Calculated properties

When Hf3S (P6322) is calculated with mBEEF, the enthalpy of formation is -0.62 eV/atom.